Computed values

| Crystal | System | Functional | Remark | Result |
|---|---|---|---|---|
| amorphous Si40C44H60 (SiC:H, [H] = 42 at.%) | reaction Si-CH3 + H2S → Si-SH + CH4 of one molecule with one Si-CH3 bond, at one 1.89 Å bond picked for a low product, with the attacked Si bonded to 4 C, and the leaving C to 3 H and 1 Si at angles of 104°, 109° and 122° to the bond, at the transition state | r2SCAN+rVV10 | the glass is a bond-switching model; the highest of 2 saddles | Bader charge on the attacked Si atom 2.59 e; net Bader charge on the departing C -0.52 e; Bader charge on the S atom of the molecule -0.43 e; AIM charge on the hydrogen atom being transferred 0.24 e |
| SiCO glass without hydrogen (carbon content 9 at.%, represented by Si42C10O64) | reaction Si-O + HBr → Si-Br + H-O of one molecule with one Si-O bond, at one 1.65 Å bond picked for a low transition state, with the attacked Si bonded to 3 O and 1 C, and the leaving O to 2 Si at an angle of 92° to the bond, before the molecule comes | r2SCAN+rVV10 | the glass is a bond-switching model | Bader charge on the attacked Si atom 3.14 e; net Bader charge on the departing O -1.60 e |
| amorphous SiO2 with one OH group to six Si (modelled as Si36O75H6) | reaction Si-O + CH3OH → Si-OCH3 + H-O of one molecule with one Si-O bond, at one 1.61 Å bond picked for a low product, with the attacked Si bonded to 4 O, and the leaving O to 2 Si at an angle of 141° to the bond, in the product | r2SCAN+rVV10 | the glass is a bond-switching model | Bader charge on the attacked Si atom 3.26 e; net Bader charge on the departing O -1.48 e; Bader charge on the O atom of the molecule -1.40 e; AIM charge on the hydrogen atom being transferred 0.67 e |
| bond-switching model of amorphous SiO2 at normal density | reaction Si-O + HBr → Si-Br + H-O of one molecule with one Si-O bond, TS for attack on Si with 4 O ligands, at one bond of length 1.64 Å selected for a low transition state, leaving O attached to 2 Si at 113° relative to the bond | r2SCAN+rVV10 | the glass is a bond-switching model; the highest of 2 saddles | Bader charge on the attacked Si atom 3.12 e; net Bader charge on the departing O -1.50 e; Bader charge on the Br atom of the molecule -0.65 e; AIM charge on the hydrogen atom being transferred 0.66 e |
| organosilica glass (SiCOH) with Si:CH3 = 3:1 (model composition Si30C10O55H30) | reaction Si-CH3 + H2S → Si-SH + CH4 of one molecule with one Si-CH3 bond, transition state for one representative 1.84 Å Si–C bond, attacked Si coordinated by 3 O and 1 C, leaving C by 3 H and 1 Si at 107°, 113° and 114° to that bond | r2SCAN+rVV10 | the glass is a bond-switching model | Bader charge on the attacked Si atom 3.14 e; net Bader charge on the departing C -0.60 e; Bader charge on the S atom of the molecule -0.52 e; AIM charge on the hydrogen atom being transferred 0.19 e |
| Hf2Si2O5N2 with an amorphous structure | reaction Si-O + NH3 → Si-NH2 + H-O of one molecule with one Si-O bond, at one 1.61 Å bond picked for a low product, with the attacked Si bonded to 3 O and 1 N, and the leaving O to 1 Si and 1 Hf at an angle of 97° to the bond, in the product | r2SCAN+rVV10 | a learned potential made the glass; other bonds change too | Bader charge on the attacked Si atom 3.17 e; net Bader charge on the departing O -1.31 e; Bader charge on the N atom of the molecule -1.69 e; AIM charge on the hydrogen atom being transferred 0.63 e |
| Si4O5N2 with an amorphous structure | reaction Si-O + HCl → Si-Cl + H-O of one molecule with one Si-O bond, transition state for one representative 1.61 Å bond, attacked Si coordinated to 2 O and 2 N, leaving O coordinated to 2 Si at 167° to that bond | r2SCAN+rVV10 | a learned potential made the glass; the highest of 2 saddles; a higher saddle may lie on the way | Bader charge on the attacked Si atom 3.12 e; net Bader charge on the departing O -1.58 e; Bader charge on the Cl atom of the molecule -0.75 e; AIM charge on the hydrogen atom being transferred 0.64 e |
| amorphous Zn2SiO4 | reaction Si-O + CH3OH → Si-OCH3 + H-O of one molecule with one Si-O bond, at one 1.65 Å bond picked as typical, with the attacked Si bonded to 4 O, and the leaving O to 1 Si and 2 Zn at angles of 90° and 161° to the bond, in the product | r2SCAN+rVV10 | a learned potential made the glass; other bonds change too; the attacked bond doesn't fully break | Bader charge on the attacked Si atom 3.22 e; net Bader charge on the departing O -1.42 e; Bader charge on the O atom of the molecule -1.34 e; AIM charge on the hydrogen atom being transferred 0.66 e |